First-principles data

Formula; Space group; Case; Method; Remark; Result
beta-Si3N4; P63/m; interstitial O next to interstitial O, charge 0, on the N site with 3 Si at 1.73 to 1.74 Å; DFT (r2SCAN); such values missed their lab check; "initial-state Si 2p binding-energy shift from the perfect crystal (one atom 1.5 Å from the defect's centre) -0.44 eV; initial-state N 1s binding-energy shift from the perfect crystal (one atom 1.5 Å from the defect's centre) 2.07 eV; initial-state Si 2p binding-energy shift from the perfect crystal (one atom 1.8 Å from the defect's centre) 0.24 eV; initial-state Si 2p binding-energy shift from the perfect crystal (one atom 2.2 Å from the defect's centre) -0.09 eV; initial-state N 1s binding-energy shift from the perfect crystal (one atom 2.7 Å from the defect's centre, the lower in value of 2 sorts there) 0.30 eV; initial-state N 1s binding-energy shift from the perfect crystal (one atom 2.7 Å from the defect's centre, the higher in value of 2 sorts there) 3.44 eV"
quartz (silicon(IV) oxide); P3_221, #154; Pt_i defect, charge state +2; DFT (r2SCAN); "such values missed their lab check; the frozen core may make Si's shifts 10 to 20% too large"; "initial-state Si 2p binding-energy shift from the perfect crystal (one atom 2.7 Å from the defect's centre, the lower in value of 2 sorts there) 2.68 eV; initial-state Si 2p binding-energy shift from the perfect crystal (one atom 2.7 Å from the defect's centre, the higher in value of 2 sorts there) 2.84 eV; initial-state Si 2p binding-energy shift from the perfect crystal (one atom 3.0 Å from the defect's centre, the lower in value of 2 sorts there) 1.99 eV; initial-state Si 2p binding-energy shift from the perfect crystal (one atom 3.0 Å from the defect's centre, the higher in value of 2 sorts there) 2.15 eV; initial-state Si 2p binding-energy shift from the perfect crystal (one atom 3.3 Å from the defect's centre) 2.10 eV; initial-state Si 2p binding-energy shift from the perfect crystal (one atom 3.4 Å from the defect's centre) 1.62 eV"
diamond cubic Si; Fd-3m; Ge on Si's site next to interstitial H, charge -1; DFT (r2SCAN); "such values missed their lab check; one k-point can split like atoms by about 0.3 eV; the frozen core may make Si's shifts 10 to 20% too large"; "initial-state Si 2p binding-energy shift from the perfect crystal (one atom 0.5 Å from the defect's centre) -0.46 eV; initial-state Si 2p binding-energy shift from the perfect crystal (mean over 3 atoms 2.5 Å from the defect's centre) -0.49 eV; initial-state Si 2p binding-energy shift from the perfect crystal (mean over 3 atoms 3.8 Å from the defect's centre) -0.29 eV; initial-state Si 2p binding-energy shift from the perfect crystal (mean over 3 atoms 3.9 Å from the defect's centre) -0.34 eV; initial-state Si 2p binding-energy shift from the perfect crystal (mean over 4 atoms 4.5 Å from the defect's centre) -0.25 eV; initial-state Si 2p binding-energy shift from the perfect crystal (one atom 6.0 Å from the defect's centre) -0.31 eV"
4H-carborundum; P6_3mc, #186; Si_C defect, 4H polytype, 0 charge state, C site with 4 Si neighbors at 1.89 Å; DFT (r2SCAN); "such values missed their lab check; the frozen core may make Si's shifts 10 to 20% too large"; "initial-state Si 2p binding-energy shift from the perfect crystal (one atom 0.0 Å from the defect's centre) -2.86 eV; initial-state Si 2p binding-energy shift from the perfect crystal (mean over 3 atoms 2.1 Å from the defect's centre, the lower in value of 2 sorts there) -0.57 eV; initial-state Si 2p binding-energy shift from the perfect crystal (one atom 2.1 Å from the defect's centre, the higher in value of 2 sorts there) -0.51 eV; initial-state Si 2p binding-energy shift from the perfect crystal (one atom 3.2 Å from the defect's centre) 0.17 eV; initial-state Si 2p binding-energy shift from the perfect crystal (one atom 4.8 Å from the defect's centre) -0.09 eV"